ωB97M-V//ωB97X-D3(BJ) predicts that gaseous MoH3 (name: molybdenum trihydride) has a Mo 4d contribution to the orbital from which the electron is removed in vertical ionisation of 80 %, a Mo 5s contribution to the orbital from which the electron is removed in vertical ionisation of 14 % and a r.m.s. radius of the orbital that loses an electron on vertical ionisation of 1.3 Å.

r²SCAN ΔSCF on r²SCAN+rVV10 geometries predicts that an F atom (bonded to Mo) of intact adsorbed MoF6 on hydroxyl-terminated α-Al2O3(0001) at a bridging OH coverage of 15.3 nm⁻² (coverage 0.73 per nm²) (remark: not checked against measurements; a bond of the surface opens) has an initial-state contribution to the F 1s core-level shift relative to F bonded to Mo in gas-phase MoF6 of -2.19 eV.

rev-vdW-DF2//r²SCAN+rVV10 predicts that the reaction N-H* + Ru(EtCp)(dmpd) → N-Ru(EtCp)* + Hdmpd (Ru(EtCp)(dmpd) = (2,4-dimethylpentadienyl)(ethylcyclopentadienyl)ruthenium) at a full inhibitor layer of acetic acid (bound by AcOH + NH2* → C2H3O2* + NH3; 4.3 per nm²), less one molecule per cell, on a-Si3N4 surface bearing 4.3 NH2 groups and 4.3 NH groups per nm² (1.16 nm² cell) (remark: not checked against measurements; from a constrained structure, not a true saddle; its edge-sharing tetrahedra may be unusually reactive; one patch of a glass that a learned potential made; the slab has a lower form) has a saddle-point energy relative to the isolated reactants of 2.31 eV, an activation energy from the adsorbed state of 3.22 eV and an inhibitor-induced shift in transition-state energy (inhibited minus uninhibited surface, each at its best site) of 1.90 eV.

r²SCAN predicts that a Ga atom (bonded to 4 O at 1.82 to 1.85 Å) in reduced-density amorphous InGaZnO4 (ρ = 5.24 g cm⁻³) (defect-free, quenched sample 1) (remark: such values missed their lab check; a learned potential made the glass) has a ⁷¹Ga quadrupole coupling C_Q (eQV_zz/h) of 12.2 MHz and an electric field gradient asymmetry parameter of 0.57.

harmonic transition-state theory on r²SCAN+rVV10//rev-vdW-DF2 gives CCHCHC(CH)CHC(a) → CCHCHCCHC(a) + CH(a) on the ruthenium (0001) surface (remark: the same calculation in rev-vdW-DF2 missed its lab check on barriers) a log10 kf(200 °C) in s⁻¹ of 5.9, a log10 kf(300 °C) in s⁻¹ of 7.2, a log10 kf(400 °C) in s⁻¹ of 8.2 and a log10(k_rev/s⁻¹) at 300 °C, per site at unit coverages of 2.1.

rev-vdW-DF2 with spin-orbit coupling gives a MoS2/WS2/MoS2 sandwich structure in the AbA/BcB/CbC configuration (bottom/middle/top) (sites lettered from the bottom, anions in capitals, strained to a common lattice) (remark: not checked against measurements) an energy of the valence band top at the Gamma point measured from the vacuum level above of -5.519 eV, a layer-projected weight of the valence band maximum (VBM) on layer 1 from the bottom of 17 %, a layer-projected weight of the valence band maximum (VBM) on layer 2 from the bottom of 65 %, a layer-projected weight of the valence band maximum (VBM) on layer 3 from the bottom of 18 %, an energy of the conduction band bottom at 0.53 of the Γ-to-K line with the top-side vacuum level set to zero of -4.499 eV and a layer 1 character of the conduction-band minimum (bottom layer = 1) of 47 %.

r²SCAN predicts that the asymmetric 61.9° grain boundary (1 -5 5)/(-7 -1 1) (Σ17) in fluorite CoSi2 (remark: may depend on the cell's size) has a maximum interstitial hole radius, hole centre to nearest atom centre of 2.30 Å.

r²SCAN-D4//ωB97X-D3(BJ) gives vapor-phase SiCl2 insertion into a bond of InCl3 producing In(SiCl3)Cl2 a heat of reaction ΔH at 298 K of -179.2 kJ mol⁻¹.

PBEsol at r²SCAN's lattice predicts that a substitutional N dopant adjacent to a substitutional Mg dopant (N(C)–Mg(C)) in cubic diamond (carbon) (charge +1, C3v symmetry) has an average distance between the defect N atom and 3 neighboring C atoms of 1.485 Å.

HSE06 on r²SCAN geometries predicts that an O atom (bonded to 3 In and 1 Zn; 2.37 Å from the defect) at interstitial H (charge -1; as a hydroxyl; nearest metals In at 2.7 Å, In at 2.8 Å, In at 2.9 Å, Ga at 2.9 Å and Zn at 3.1 Å) in amorphous In-Ga-Zn-O (In:Ga:Zn = 3:1:1) (remark: such values missed their lab check; a learned potential made the glass; it may ionize in a larger cell; metals trap two of the electrons, and in HSE06 such forms are almost never as stable as charge +1; includes a lasting rearrangement of the glass) has a ¹⁷O quadrupolar coupling constant C_Q of 4.93 MHz.

harmonic transition-state theory on rev-vdW-DF2 predicts that the reaction cyclo[C(CH2CH3)(SiI2)CHCHCHCH]* → (EtCp)* + SiI2* on Ru/Si-terminated CsCl-type RuSi(110) (remark: this method missed its lab check on barriers) has a log10 kf(200 °C) in s⁻¹ of 1.3, a log10 kf(300 °C) in s⁻¹ of 3.3, a log10 kf(400 °C) in s⁻¹ of 4.6 and a log10(k_rev/s⁻¹) at 300 °C, per site at unit coverages of 5.0.

rev-vdW-DF2 predicts that an adlayer of NH on the Si-terminated (110) surface of Mo5Si3 (1.01 nm² cell) (remark: the surface itself rearranges; at best metastable in rev-vdW-DF2) has a work function at a coverage of 19.9 per nm² of 3.72 eV and a mean atoms-in-molecules (Bader) net charge per adsorbate at 19.9 per square nanometre of -1.32 e.

DD-PBE0 on r²SCAN geometries gives an interstitial metal atom, Co, in a-SiN:H with hydrogen concentration of 20 at.% (mean over cells' lowest sites) (remark: not checked against measurements; the glass is a bond-switching model; the guest binds to a flaw of the glass in some cells; this method may prefer other sites; charge or spin leaves the guest in some cells; an electronic state is unsure) a transition level ε(+2/+3) measured from the VBM of 0.36 eV.

PBE0-D3(BJ)//ωB97X-D3(BJ) predicts that the gas-phase dissociative ionization e⁻ + PMe2(NHtBu) → PMe2⁺ + NHtBu + 2 e⁻ (remark: not checked against measurements) has a thermochemical threshold Eth(0 K) of 11.07 eV.

GGA-PBEsol gives HfO2 + 6.25 at.% Si (cation basis), orthorhombic Pbca, antipolar (clamped to the polar phase's (111) plane at -3% biaxial strain, in its own lowest orientation, one quasi-random Hf30Si2O64 cell) (remark: not checked against measurements; the monoclinic phase is strongly distorted) an energy relative to the monoclinic film of 52.6 meV per formula unit.

r²SCAN+rVV10 predicts that MoF6/AlN(0001) with NH2 and NH3 on the top-layer Al atoms in a 3:1 ratio (coverage 1.00 per nm², intact) (remark: the gap nearly closes, so it's sensitive to the cell and method; the slab has an unscreened polarization field) has an adsorbate net charge from Bader analysis of -0.39 e, a ΔE_vac on adsorption of 1.14 eV and an adsorbate magnetic moment, Hirshfeld spin analysis, magnitude of 0.37 Bohr magnetons.